- reaction H2* → 2 H* on Si-terminated MnP-type RhSi(011) (axes b < a < c) precovered with 12.6 Si per nm², periodic surface cell of 1.58 square nanometres: harmonic transition-state theory on rev-vdW-DF2 (remark: this method missed its lab check on clean surfaces' barriers; the search may have missed a lower arrangement of the layer) log10 of the forward rate constant in s⁻¹ (200 °C) 3.4, log10 of the forward rate constant in s⁻¹ (300 °C) 4.4, log10 of the forward rate constant in s⁻¹ (400 °C) 5.1, log10 of the backward rate constant in s⁻¹ (300 °C, per site at unit coverages) 2.8, log10 of the reaction probability per collision from the gas (300 °C) -6.5
- clean NiAl(110), Mg atom (bonded to 5 C, and to 2 Ni and Al of the surface) of adsorbed MgCp2 (with a ligand detached from its metal), adsorbed at a surface density of 1.08 × 10¹⁴ per cm²: PBEsol ΔSCF on r2SCAN+rVV10 geometries (remark: its lab check passed, but had no case like this; partly dissociated, with a bond stretched by over 18%; its calibration, in a metal, may not carry over) core-level Mg 2p3/2 binding energy (from the Fermi level, calibrated to one measured line) 50.26 eV
- amorphous indium gallium oxide with an atomic In:Ga ratio of 3:1, 108 O atoms, no defects, quench #7: HSE06 on r2SCAN geometries (remark: such values missed their lab check; a learned potential made the glass) mean size of the quadrupole coupling C_Q of ¹⁷O (over all) 3.69 MHz, mean size of the quadrupole coupling C_Q of ¹⁷O (over the 46 bonded to 3 metals) 4.97 MHz, mean size of the quadrupole coupling C_Q of ¹⁷O (over the 61 bonded to 4 metals) 2.74 MHz
- hafnium oxide (Pca2_1, orthorhombic), C–F complex (C_O–F_O), charge 0, spin 1/2, on the O site with 3 Hf at a mean 2.10 Å and the O site with 4 Hf at a mean 2.18 Å, about C1 symmetry, nucleus: O with 3 Hf at 2.07 to 2.12 Å, 4.27 Å from the atom with the most spin: HSE06 hybrid DFT (remark: this charge is never the stable one; the electron may be partly the host's own) principal ¹⁷O hyperfine value (smallest in size) -7.96 MHz, principal ¹⁷O hyperfine value (middle in size) -7.99 MHz, principal ¹⁷O hyperfine value (largest in size) -17.2 MHz, core-polarization part of the isotropic ¹⁷O hyperfine coupling 2.40 MHz
- wurtzite indium nitride (P6_3mc, hexagonal), vacant N lattice site, charge state +1, free-carrier scattering neglected, defect concentration 1 × 10²⁰ cm⁻³, directionally averaged: HSE06 (partly with r2SCAN force constants) + T-matrix and Boltzmann transport (remark: the same calculation in r2SCAN missed its lab check on dopants that give free carriers; the defect's scattering is probably a little low; a lower structure may have been missed; this charge state may not be the stable one) reduction of the lattice thermal conductivity at 300 K 66 %, added thermal resistivity at 300 K 15 m K/kW
- exchange reaction WOF4(g) + TiCl4(g) → WOClF3(g) + TiCl3F(g): ωB97M-V on a saddle from the learned potential OrbMol-v2 (remark: not checked against measurements; DFT didn't confirm this saddle) transition-state electronic energy relative to the separated reactants (singlet path, step 2 of 2) -22.0 kJ/mol
- InAlP2 (P-4m2) with Te on 1.56% of the P sites (3.4×10²⁰ cm⁻³), ordered alloy, periodic array of neutral dopants, at the undoped r2SCAN lattice, no spin-orbit coupling: TASK on r2SCAN geometries (remark: the same calculation in HSE06 missed its lab check) optical effective mass (undoped host with as many electrons in rigid bands) 0.504 m_e, unscreened plasma energy (undoped host with as many electrons in rigid bands) 0.965 eV
- carbon (Fd-3m, cubic), substitutional Li dopant (Li_C), charge -2, spin 1/2, about C3v symmetry, nucleus: C with 4 C at 1.53 to 1.55 Å, 5.19 Å from the atom with the most spin, mean of 3 alike: r2SCAN on HSE06 geometries net spin on the atom (in its Voronoi cell) 0.008 electrons
- amorphous MgSiO3, one triplet O2 molecule, at one cell's lowest site, centred 2.25 Å from the nearest atom of the undisturbed glass, closest contact O to Mg 2.48 Å: rev-vdW-DF2 on r2SCAN+rVV10 geometries (remark: not checked against measurements; a learned potential made the glass; the search can miss sites where the gas takes an electron or reacts) solution energy (from the free gas, negative if bound) 0.48 eV
- molybdenum disilicide (I4/mmm, tetragonal), F at a vacancy trap on the Mo sublattice, F adjacent to 1 Si: PBEsol on rescaled r2SCAN geometries (remark: not checked against measurements) binding energy of interstitial F to the vacancy (positive if they attract, without zero-point energy) 4.27 eV, binding energy of interstitial F to the vacancy (positive if they attract, with zero-point energy from r2SCAN) 4.28 eV
- wet-etch step in which aqueous H2O2 breaks the Ge-O bond of the SiGe cluster model Ge(SiH3)3-OH while keeping its own O-O bond, with 3 extra water molecules treated explicitly, 1 mol L⁻¹ etchant, direct pathway involving no adduct: ωB97M-V/C-PCM//B3LYP-D4 (remark: this method missed its lab check; the change with temperature is unreliable) log10 of the Eyring rate per bond in s⁻¹ (80 °C, 1 mol/L of etchant) -4.7
- rearranged amorphous Si3N4 with F and NH, one impact of a neutral 5 eV O atom, incident at 0° to the surface normal, trajectory 1.77 Å from H (height 0.7 Å above the top) and 1.30 Å from a top-level N, 0 K slab, snapshot at peak projectile force: PBEsol on r2SCAN geometries (remark: not checked against measurements; one trajectory, not a mean; a learned potential made the glass) potential energy (relative to the slab at rest and the projectile far away) 0.61 eV
- fluorinated rutile SnO2(110) (9.3 F/nm²), reaction Sn(SCH3)4* → Sn vacancy + Sn(SCH3)4(g) at a top Sn atom (originally bonded to 5 O and 1 F), in-plane supercell area: 1.29 nm2: HSE06-D3(BJ)//r2SCAN+rVV10 (remark: not checked against measurements; a state may be metastable; sensitive to the slab's thickness) desorption energy of the etch product 2.86 eV
- CH3CH2OH adsorbed on Ru(0001) precovered with 0.6 cymene per nm², 1.59 nm² cell, cymene: p-cymene: rev-vdW-DF2 shortest bond from adsorbate O to surface Ru 2.30 Å, longest C-H bond length within the adsorbate 1.11 Å, C-C bond length within the adsorbate 1.51 Å, C-O bond length within the adsorbate 1.46 Å, O-H bond length within the adsorbate 0.99 Å
- zinc blende ZnSe (F-43m, cubic), Al–Li complex (Al_Zn–Li_Zn), q = 0, point group Cs: RPBE at r2SCAN's lattice mean distance from Li to 4 Se neighbours (for the defect's Li, 64-site cell, one k-point) 2.435 Å, mean distance from Al to 4 Se neighbours (for the defect's Al, 64-site cell, one k-point) 2.410 Å
- thallium-doped Si3Ge (P-4m2) containing 7.5×10²⁰ cm⁻³ of substitutional Tl_Si (2.08% of that sublattice), ordered (non-random) alloy, ordered array of neutral dopants, site adjacent to 2 Si and 2 Ge atoms, undoped-host r2SCAN cell, site point group C2v, SOC off: TASK on r2SCAN geometries (remark: not checked against measurements; another form is close in energy, and other methods may prefer it) shift on doping of the lowest level into which the valence band edge splits -0.832 eV, spectral weight of the lowest level into which the valence band edge splits 7 %, shift on doping of the second-lowest level into which the valence band edge splits 0.161 eV, spectral weight of the second-lowest level into which the valence band edge splits 45 %, shift on doping of the third-lowest level into which the valence band edge splits 0.242 eV, spectral weight of the third-lowest level into which the valence band edge splits 42 %